Calculations on copper antimony diselenide (CuSbSe2) (P-3m1) with r2SCAN+rVV10 yield a ρ_calc of 6.65 g/cm³, a formation energy with respect to competing phases of 127 meV/atom and a cohesion energy of 3.20 eV per atom.
Calculations on DySI (R-3m) with DFT (PBE) yield a ρ_calc of 5.15 g/cm³ and a formation energy with respect to competing phases of 28 meV/atom. Experimentally, DySI (hexagonal) has a density of 5.23 g/cm³ (X-ray density).
With DFT (r2SCAN), we obtain for green phase Y-211 a ρ_calc of 6.19 g/cm³, a formation energy with respect to competing phases of -7 meV/atom and a cohesion energy of 6.14 eV per atom. When it is measured, the density is 6.22 g/cm³ (single crystal, X-ray density, single-crystal X-ray diffraction).
With DFT (PBE), we obtain for VNa3Se4 (P-421c) a ρ_calc of 3.54 g/cm³, a formation energy with respect to competing phases of -34 meV/atom and a cohesion energy of 3.30 eV per atom.
Calculations on Cs2PdIrO4 (Amm2) with DFT (r2SCAN) yield a ρ_calc of 5.32 g/cm³, a formation energy with respect to competing phases of 26 meV/atom and a cohesion energy of 4.10 eV per atom.
With r2SCAN+U, we obtain for TcVF7 (P4/m) a ρ_calc of 2.96 g/cm³.
Calculations on Pd5Fe2Hf (P4/mmm) with DFT (r2SCAN) yield a ρ_calc of 11.52 g/cm³, a formation energy with respect to competing phases of 35 meV/atom, a cohesion energy of 4.99 eV per atom and a N(E_F) of 0.52 per eV per atom.
Calculations on KV2F6 (P4/mmm) with r2SCAN+U yield a ρ_calc of 3.29 g/cm³ and a formation energy with respect to competing phases of 6 meV/atom.
With DFT (r2SCAN), we obtain for Rh2Y3Si3 (Cmcm) a ρ_calc of 6.04 g/cm³, a formation energy with respect to competing phases of 5 meV/atom, a cohesion energy of 5.71 eV per atom and a N(E_F) of 0.47 per eV per atom.
With DFT (PBE), we obtain for Al3RuHf2 (R-3m) a ρ_calc of 8.82 g/cm³, a formation energy with respect to competing phases of -5 meV/atom, a cohesion energy of 5.54 eV per atom and a N(E_F) of 0.89 per eV per atom.
With DFT (r2SCAN), we obtain for tetragonal V2MnO4 (I41/amd) a ρ_calc of 4.82 g/cm³, a formation energy with respect to competing phases of -48 meV/atom and a cohesion energy of 5.90 eV per atom. Experiment gives V2MnO4 (cubic spinel, Fd-3m) a density of 4.76 g/cm³ (pycnometry).
Calculations on InFeSr2O5 (Ima2) with DFT (r2SCAN) yield a ρ_calc of 5.34 g/cm³, a formation energy with respect to competing phases of 28 meV/atom and a cohesion energy of 5.15 eV per atom.
With r2SCAN+rVV10, we obtain for BaPbO2 (Cc) a ρ_calc of 7.89 g/cm³ and a cohesion energy of 4.87 eV per atom.
Calculations on CoLi3O4 (P2/c) with r2SCAN+U+rVV10 yield a ρ_calc of 3.75 g/cm³ and a formation energy with respect to competing phases of 76 meV/atom.
With r2SCAN+U, we obtain for CrKBr2F2 (P-62m) a ρ_calc of 3.54 g/cm³ and a formation energy with respect to competing phases of 19 meV/atom.
Calculations on ZrTi2BeN (Cmcm) with DFT (r2SCAN) yield a ρ_calc of 5.10 g/cm³, a formation energy with respect to competing phases of 35 meV/atom, a cohesion energy of 5.63 eV per atom and a N(E_F) of 0.65 per eV per atom.